Calculated properties

crystal  space group  case  theory  remark  highest zone-center phonon [cm-1]
Ba2MgIn3  Cm  under 2 GPa pressure  PBEsol  without LO-TO splitting  231
Ga3NSb2  I-4m2  -  PET-OMAD-S (machine-learned potential)  without LO-TO splitting  382
Sr4N2HI  R-3m  cell parameters taken from Ba4N2HI  optB88-vdW  without LO-TO splitting  513
Fe4Pt5  I4/mmm  -  EAM (force field)  without LO-TO splitting  279
Si5CGe4  R3m  ε_[0001] = -2%, uniaxial  r2SCAN  without LO-TO splitting  765
Pt2S2SeTe  P3m1  -  rVV10  without LO-TO splitting  294
Ba2Sc2O5  P4/mmm  under 9 GPa pressure  HSE06  without LO-TO splitting  802
TaWMo2As4  Amm2  -  PBEsol  without LO-TO splitting  286